Calculated properties

one Cu atom on free-standing monolayer 1H-MoS2 with a 21.8° tilt boundary of pentagons and heptagons, with Mo-Mo bonds, at the transition state for passing through by r²SCAN+rVV10 => distance from the sheet's mid-plane 0.00 Å, Bader charge of Cu 0.03 e, Hirshfeld moment of Cu 0.16 μB, net spin moment 1 μB, shortest Cu-S distance 2.28 Å, shortest Cu-Mo distance 2.40 Å
GaN, P at the N position adjacent to Fe at the Ga position, trigonal C_3v center, charge q = +1 by RPBE at r²SCAN's lattice => bond length P-Fe (at the defect) 2.129 Å
2L MoSe$_2$ (R-type, AbA BcB → AbA CaC sliding), compressed along the stacking direction at 0.5 GPa, stacking written bottom first, anions in caps by rev-vdW-DF2 (remark: not checked against measurements; sensitive to the choice of valence shells) => energy of a shear domain wall (Frenkel-Kontorova model) 1.007 eV/nm, energy of a tensile domain wall (Frenkel-Kontorova model) 1.609 eV/nm, width of a tensile domain wall (Frenkel-Kontorova model) 5.42 nm
the gas-phase dissociation MoHF4⁺ (rearranged) → MoHF3⁺ + F by ωB97M-V//ωB97X-D3(BJ) (remark: not checked against measurements; spin-contaminated; lacks the spin-orbit correction) => dissociation energy at 0 K 4.11 eV
a free-standing (100) film of 6 cation layers cut from antipolar orthorhombic (Pbca) HfO2, indexed on a 10.0 × 5.2 × 5.0 Å cell, 1×2 cell, bare by one-shot HSE06 on r²SCAN+rVV10 orbitals and geometries (remark: not checked against measurements; the k-mesh can miss a band edge) => electron affinity (from the bulk band edge, mean of both faces) 2.54 eV
pristine platinum (111) surface, one impact of a neutral 6.8 eV Xe atom, angle to normal: 45°, impact parameters: 1.37 Å and 0.74 Å (two top-layer Pt atoms), slab temperature: 0 K by r²SCAN molecular dynamics (remark: not checked against measurements; one trajectory, not a mean) => number of the slab's bonds left broken 0.00
SiC (F-43m), recoiling C atom, bonded to 4 Si, 184-atom cell at 0 K, kicked about 3° off [110], 33° from pointing at a bonded neighbour, on a line that passes 0.2 Å from the C atom 3.1 Å ahead by r²SCAN molecular dynamics (remark: not checked against measurements) => energy stored in the relaxed damage (after a recoil of 24.8 eV) 7.70 eV, energy stored in the relaxed damage (after a recoil of 27.1 eV) 11.72 eV, energy stored in the relaxed damage (after a recoil of 29.7 eV) 11.62 eV
amorphous InGaZnO4 of low density (5.53 g/cm³), O atom (bonded to 1 In, 2 Ga and 1 Zn; to 1 In, 1 Ga and 1 Zn without the defect; 3.44 Å from the defect) at interstitial H (charge -1; as a hydroxyl; nearest metals In at 2.6 Å, Ga at 2.6 Å, Ga at 3.1 Å, In at 3.3 Å and Ga at 3.4 Å) by HSE06 on r²SCAN geometries (remark: such values missed their lab check; a learned potential made the glass; metals trap two of the electrons, and in HSE06 such forms are almost never as stable as charge +1) => quadrupole coupling C_Q of ¹⁷O 2.67 MHz
H-terminated Si$_{0.5}$Ge$_{0.5}$(100)-(2×1) (one H per dimer atom), band of the Si-H stretch of SiH bonded to two Ge and Si (mixed with the Si-H stretch of SiH bonded to Ge and two Si; 2 modes per cell), in-plane cell area of 1.2 nm² by rev-vdW-DF2 (remark: not checked against measurements; one random arrangement of the alloy) => infrared intensity (per cell, field normal to the surface) 72 km/mol
interstitial Cu in amorphous Si$_3$N$_4$, net charge -1, Fermi energy at midgap, cell average over ground-state sites by HSE06 on r²SCAN geometries (remark: not checked against measurements; a learned potential made the glass; the guest binds to a flaw of the glass in some cells) => solution energy (against a free Cu atom) -1.47 eV
V-doped 2H-WS$_2$ (P63/mmc, 12.5% of W sites substituted, 2.3×10²¹ cm⁻³), neutral dopants periodically arranged in the layered bulk, cell fixed to the undoped r2SCAN+rVV10 one, spin-orbit interaction omitted by TASK on r²SCAN+rVV10 geometries (remark: the same calculation in HSE06 missed its lab check) => optical effective mass (undoped host with as many holes in rigid bands) 0.829 m_e, unscreened plasma energy (undoped host with as many holes in rigid bands) 1.96 eV
elementary step C$_2$H$_5$* + O* → C$_2$H$_4$* + OH* on Rh(111) by r²SCAN+rVV10//rev-vdW-DF2 (remark: not checked against measurements; the slab's lower magnetic state isn't used) => reaction energy (each species adsorbed separately) -0.17 eV